r2SCAN gives Y2WO4(TeO3)2 (C2/c) a hole mass (at 13° from [101]) of 0.89 m_e, a hole mass (along b) of 6.4 m_e and a hole mass (at 17° from [10−1]) of 9.3 m_e.

r2SCAN predicts that BaCaCuF7 (P21/c) has a hole mass (at 6° from a) of 10 m_e and a hole mass (at 6° from the normal to the ab plane) of 27 m_e.